Calculated properties

compound; space group; system; functional; remark; result
third transition state for cleavage of the Si–O bond in the SiO₂ cluster model SiF₃-OSi(OH)₃ by HF₂⁻ in aqueous solution; -; "6 further explicit waters, etchant at 1 mol/L, associative path; at this point: H transfer"; B3LYP-D4/C-PCM; -; "Si–O distance to the leaving group 1.865 Å; magnitude of the imaginary wavenumber 437 cm-1"
V_O near the orthorhombic Hf₀.₅Zr₀.₅O₂(100)/amorphous SiO₂ interface; -; 1.8 Å from interface 2, on the orthorhombic Hf₀.₅Zr₀.₅O₂ side; DFT-r2SCAN; "one site in one model; the same calculation in HSE06 missed its lab check"; "position of the +2/+1 level above the valence-band top of orthorhombic Hf₀.₅Zr₀.₅O₂ 3.05 eV; position of the +1/0 level above the valence-band top of orthorhombic Hf₀.₅Zr₀.₅O₂ 3.29 eV; position of the 0/-2 level above the valence-band top of orthorhombic Hf₀.₅Zr₀.₅O₂ 4.13 eV"
4H-SiC; P63mc; Pd on C's site, 4H polytype, hexagonal (h) C site, neutral; DFT-r2SCAN; -; Pd off-site displacement Δr 0.48 Å
initially bare W(110), after adsorbing 10.6 I per nm²; -; reaction HI(g) → I(surface) + 1/2 H2(g), 0.85 nm² cell; rev-vdW-DF2//r2SCAN+rVV10; "r2SCAN+rVV10 missed its lab check; a rebuilt layer, which a real surface needn't reach"; average ΔE of reaction over the coverage range from zero to the present coverage -1.33 eV
the reaction MoO2(acac)2* + O* → MoO2(acac)* + CH3C(O)2CHC(CH3)O* on Mo(321) precovered with 7.8 O per nm²; -; 1.67 nm² cell, acac: acetylacetonate; r2SCAN+rVV10//rev-vdW-DF2; "the same calculation in rev-vdW-DF2 missed its lab check on clean surfaces' barriers; the clean surface was searched harder than the layer; only an estimate, as no saddle converged; it binds differently on the clean surface; the clean surface's cell may differ in width; the clean surface's value is doubtful"; change in transition-state energy from the clean surface, with both energies relative to the gas 4.55 eV
H2 adsorbed on Al-terminated RuAl(100) precovered with 22.3 O per nm²; -; 1.07 nm² cell; rev-vdW-DF2; "this method missed its lab check on clean surfaces; the surface itself rearranges; may include a further rebuilding of the surface"; "ΔE_ads (negative for stable adsorption) -0.06 eV; change in adsorbate binding energy from the clean surface (positive = weakened, negative = strengthened) -0.01 eV"
interstitial In near the interface of amorphous HfO2 on amorphous InGaZn4O7; -; 2.7 Å into the amorphous HfO2 from interface 1, bonded to 5 O at charge +3, bonded to 2 Hf + 3 O at charge +1; TASK; "one site in one model; a metastable level in HSE06; not converged with the cell's size; the same calculation in HSE06 missed its lab check"; Et − Ev (+2/+1), a-InGaZn₄O₇ 1.98 eV
α-Al₂O₃; -; carbon-yttrium pair (CAl–YAl), charge +2, C1 symmetry, local vibrational mode: the 2nd highest of 3; DFT-r2SCAN; its lab check passed, but had no case like this; "harmonic frequency 1404 cm-1; harmonic vibrational wavenumber after ¹²C → ¹³C isotopic substitution of the defect's C 1363 cm-1"
pristine Al-O bond near the interface of amorphous Al₂O₃ on one-layer MoS₂; -; 2.1 Å into the amorphous Al2O3 from interface 1, total charge 0, reaction: among the atoms of Al-O + HF, a step that breaks Al-O, Al-O, Al-O and O-H and forms Al-O, Al-O and O-H; RPBE; "one path at one site in one model; a more direct path may be much lower; may include a change elsewhere in the stack; not checked against measurements"; "Ea,fwd 0.44 eV; reverse barrier 0.75 eV"
Ge; -; aluminum-aluminum pair (AlGe–AlGe), total magnetic moment 1 μB for q = -1 and 0 μB for q = -2; DD-r2SCAN + one-dimensional multiphonon theory with HSE06 coupling; "the pair isn't bound at some charges; the carrier changes its orbital on the way; such values missed their lab check badly, and real capture can be far faster"; direct non-radiative multiphonon capture cross-section for electrons at room temperature, defect initially in charge state -1 7.7e-18 cm²
clean (101̄0) surface of wurtzite ZnO; -; "C atom (in C2H6Ga; bonded to 3 H and Ga; one of 2 alike) of the adsorbed product of the step GaMe3 → GaMe2* + Me*, θ = 0.75 nm⁻²"; r2SCAN on r2SCAN+rVV10 geometries; the product may have lower forms; "C Bader charge (ground state) -0.38 e; q_Bader(C) with the core hole (hole charge included) -1.24 e; number of electrons gained by the adsorbate on core-hole formation from Bader analysis, which overestimates the charge transfer 0.18; initial-state ΔBE(C 1s) range across like atoms (max − min) 0.28 eV"
HfC; Fm-3m; Sn migration by the vacancy mechanism, on C's site, paired with a vacancy of C; optB86b-vdW on r2SCAN geometries; "not checked against measurements; activation energies built on it missed their lab check"; "migration barrier in all three dimensions 3.57 eV; E_saddle,max (solute hops) − E_min (solute–vacancy pair) 2.73 eV"
aqueous conversion of [Ga(C3H4N2)2(OH)(H2O)3]²⁺ (octahedral, singlet, ligand bound by 2 ring N, protonated at ring N ×2) to [Ga(C3H4N2)2(OH)(H2O)2]²⁺ (trigonal bipyramidal, singlet, ligand bound by 2 ring N, protonated at ring N ×2); -; "balanced by liquid water; ligand, in any protonation state: pyrazole"; r2SCAN-D4/SMD//B3LYP-D4 with no outer waters; not checked against measurements; standard free energy change ΔG° at 25 °C 14.9 kJ mol⁻¹
Ag(111) surface carrying 27.8 adsorbed hydrogen atoms per nm², with no termination before adsorption; -; removal of one surface atom as AgH(g), lateral cell area of 0.86 nm²; RPBE//r2SCAN+rVV10; "not checked against measurements; a rebuilt layer, which a real surface needn't reach; an upper bound"; E_removal (easiest site found, any ligands from the surface) 1.63 eV
a 3-atom Au cluster on TiN(111), with a full layer of F in the places of the next N; -; unreacted with the surface; r2SCAN+rVV10; "this method missed its lab check; rests on an intact structure that is metastable against reacting with the surface; an idealized termination"; energy of the heaped or upright form relative to the flat-lying form 0.28 eV
(101) surface of α-cristobalite SiO₂ with 4.9 Q³ silanols per nm²; -; "reaction O-H* + SiH3(NsBu2) → O-SiH2(NsBu2)* + H2 (first ligand exchange; NsBu2 = di-sec-butylamido), periodic cell with a 1.63 nm² cross section"; HSE06-D3(BJ)//r2SCAN+rVV10 with a ωB97M-V cluster correction; not checked against measurements; "pre-reaction adsorption energy (negative = energetically favorable) -0.79 eV; reaction energy from separated reactants to separated products -1.53 eV; relative energy of the adsorbed product state before desorption (separated reactants = 0) -1.62 eV; desorption energy of the gas-phase product 0.09 eV"
monoclinic HfO₂(001) ALD starting surface with 7.6 bridging hydroxyls (OH) per nm²; -; reaction O-H* + AlCl3 → O-AlCl2* + HCl (first ligand exchange), 1.06 nm² slab cell; r2SCAN+rVV10; -; d(Al-O) of the new bond, product 1.74 Å
a-ZrF₄; -; reaction Zr(CO)2* + 4 F* → Zr vacancy + ZrF4(CO)2(g) at a top Zr atom (originally bonded to 6 F), lateral cell area of 1.39 nm²; RPBE//r2SCAN+rVV10; "not checked against measurements; one site of one small amorphous model"; energy change on desorption of the etch product 0.89 eV
gas-phase proton-transfer reaction Ta(CH₃)₃Cl₂ + HCl → Ta(CH₃)₂Cl₃ + CH₄; -; -; ωB97X-D3(BJ); -; "new Ta–Cl bond length in the first product 2.32 Å; Mayer bond order of the first product's new tantalum–chlorine bond 1.13; net atomic charge of Ta in the first product by Hirshfeld partitioning 0.65 e; length of the newly formed H–C bond in the second product 1.10 Å; Mayer bond order of the new H-C bond in the second product 1.00"
hexagonal Co; #194; (011̄2) slab, Co atom 1.84 Å beneath the top atom of a relaxed 1×1 slab, 16.0 Å thick, cleaved across a 0.97 Å interlayer gap; DFT-PBEsol; -; "out-of-plane displacement Δz from the bulk site (positive outward) -0.01 Å; lateral displacement relative to the bulk-terminated position 0.00 Å; net Bader charge 0.01 e; minimum Co-Co distance 2.351 Å; magnetic moment on the atom 1.64 μ_B"
a-InGaZnO (In:Ga:Zn = 1:4:1); -; "O atom (neighbours Ga at 1.78 Å (which has 3 O), Ga at 1.88 Å (5 O), Zn at 1.93 Å (5 O); 2.77 Å from the defect) at an O vacancy holding one H (charge -1; as H on metal; the missing O was bonded to 3 Ga; nearest metals Ga at 1.6 Å, Ga at 1.7 Å, Ga at 2.1 Å, Ga at 3.4 Å and Ga at 3.5 Å)"; HSE06 ΔSCF on r2SCAN geometries; "not checked against measurements; a learned potential made the glass; metals trap two of the electrons, and in HSE06 such forms are almost never as stable as charge +1; without the cell's charged background, about 0.2 eV higher per unit of positive charge"; EB(O 1s) − ⟨EB(O 1s, defect-free film)⟩ -0.82 eV
reaction Ti(N(CH3)2)2Cl2* → Ti(N(CH3)2)Cl2* + N(CH3)2* on Al-terminated Al3Ti(110) precovered with 7.1 CH3 per nm²; -; simulation cell of 1.4 nm² in the surface plane; optB88-vdW//rev-vdW-DF2; "the same calculation in rev-vdW-DF2 missed its lab check on clean surfaces' barriers; an adsorbed state may be short-lived; the layer has a lower arrangement that the search missed; the layer rearranges into a higher form than its reference, and a lower one may exist; the search may have missed a lower arrangement of the layer; the layer is metastable; only an estimate, as no saddle converged"; activation energy from the adsorbed reactant 3.17 eV
otherwise H-covered Si(111); -; band of the Si-Cl stretch of Cl bonded to Si (2 modes per cell) at the reacting site after the step SiH2Cl2(g) → SiH2Cl* + Cl* (at two neighbouring top atoms (bare Si and bare Si)), 1.2 nm² cell; r2SCAN+rVV10; the product may have lower forms; "bond length averaged over the stretching bonds 2.074 Å; bond-parallel Cartesian force constant k∥ between the two bonded atoms 13.7 eV/Å²"
SiHCl₃* → SiCl₃* + H* on Co/Si-terminated CoSi(100) with 4.3 preadsorbed PF₃ per nm²; -; simulation cell of 1.17 nm² in the surface plane; rev-vdW-DF2; this method missed its lab check on clean surfaces' barriers; apparent activation energy relative to the gas-phase reactant -0.48 eV
the reaction C2H6* → C2H5* + H* on Si-terminated Mo5Si3(110); -; -; harmonic transition-state theory on RPBE//rev-vdW-DF2; the barrier may be too low, as DFT didn't follow the whole path; "lg(k_rev/s⁻¹) at 300 °C, site-normalised, unit coverages 0.8; common logarithm of the reaction probability per molecule striking the surface from the gas at 300 °C -15.3"
bare NiAl(110) surface; -; ordered monolayer of the thiol C12H10S (R-SH → RS* + ½ H2, R = biphenyl-4-yl), coverage 3.46 molecules nm⁻², 2 per surface cell; rev-vdW-DF2; not checked against measurements; "grafting energy per molecule from the vapour onto the ungrafted surface (favourable when negative) -1.75 eV; grafting energy per unit area from the vapour onto the ungrafted surface (negative = favourable) -6.1 eV/nm²; work function of the bare surface 4.91 eV"
Ti2CN; I41/amd; La migration by the vacancy mechanism, an ordered alloy, on Ti's site, paired with a vacancy of Ti; RPBE on r2SCAN geometries; the same calculation in r2SCAN missed its lab check; Q at fixed vacancy concentration 3.49 eV
Ti; P63/mmc; Cu on Ti's site at the top of the slip by 1/3[-12-10] on (10-10); DFT-r2SCAN; this method probably overstates the magnetism; "μ(Cu) at the nearest site to the fault plane 0.05 μ_B; magnetic moment of the copper atom at a site remote from the fault plane 0.00 μ_B"
aqueous Si(CH₃)(OH)₂-NHSiH₃ + H₂PO₄⁻ reaction (Si–N cleavage, SiCN cluster model); -; 3 additional explicit H₂O, etchant at 1 mol L⁻¹, associative reaction path; ωB97M-V/C-PCM//B3LYP-D4; "this method missed its lab check; the change with temperature is unreliable; ωB97M-V's Si-N barriers are far below those from measured etch rates"; "log10 of the Eyring rate constant per bond (s⁻¹) at 80 °C and 1 M etchant 0.6; log10 of the Eyring rate constant per bond (s⁻¹) at 160 °C and 1 M etchant 0.8"
the gas-phase oxidative addition RhCl(CO) + Cl2 → RhCl3(CO); -; -; ωB97M-V//ωB97X-D3(BJ); this method missed its lab check on transition metals' reaction enthalpies; "ΔH of reaction at 298 K -184.4 kJ mol⁻¹; Gibbs free energy of reaction at 100 °C and 1 bar -131.6 kJ mol⁻¹; Gibbs free energy of reaction at 200 °C and 1 bar -117.2 kJ mol⁻¹; Gibbs free energy of reaction at 300 °C and 1 bar -103.0 kJ mol⁻¹; Gibbs free energy of reaction at 400 °C and 1 bar -88.8 kJ mol⁻¹"
unsaturated Si bond (backing atoms Ge, Ge, Si) in the vicinity of the boundary between HfO₂/SiO₂ and Si₀.₇₅Ge₀.₂₅(001) constrained to the Si in-plane lattice parameter; -; 0.6 Å into the Si0.75Ge0.25 from interface 4, the lower (001) face of Si0.75Ge0.25 against SiO2, total charge 0, reaction: Si• + H2 → Si-H + H; DFT-r2SCAN; "one path at one site in one model; an end point may not be fully relaxed; the same calculation in HSE06 missed its lab check"; reaction energy for infinitely separated reactants and products 1.32 eV
shorted metal-ferroelectric-metal structure of Pca2_1 ZrO₂(001) with Ti-terminated TiN(111) as top and bottom electrodes; -; 8 cation planes thick, rock-salt TiN strained to fit the film, abrupt single-domain model, polarization counted from cubic fluorite, with 1/2 O removed and 1/2 N added for each outermost cation at its top interface, polarized away from the top interface, planes counted from the interface that the polarization points away from; r2SCAN+rVV10; not checked against measurements; "average atoms-in-molecules (AIM) charge per cation in cation layer 7 2.64 e; average atoms-in-molecules (AIM) charge per cation in cation layer 8 1.90 e"